| formula | symmetry | system | functional | remark | result |
|---|---|---|---|---|---|
| clean, distorted cubic TaN(100) surface | - | C atom (bonded to F and 2 C, and to Ta of the surface) of intact adsorbed hexafluorobutadiene, surface coverage 0.65 nm⁻² | RPBE ΔSCF on r2SCAN+rVV10 geometries | not checked against measurements; the thin slab distorts; the surface is metastable, as it has a lower form; the slab is probably too thin, so it may be 0.4 eV off; at best metastable, as a reacted form is lower | core-level C 1s binding-energy shift (relative to C bonded to 2 C and F in gaseous C4F6, after adding the adsorbate-free surface's work function) -3.92 eV |
| molybdenum disilicide (MoSi2) | #139 | (001) cleavage with In replacing Si atoms at the fracture plane, C11b, In areal density 2.44 atoms/nm², i.e. 1 per 4 primitive cells of the cleavage plane, no net charge, cleavage between layers separated by 1.33 Å, symmetric Si termination | r2SCAN | - | largest local moment μ_max in the unrelaxed, widely separated halves 0.08 Bohr magnetons |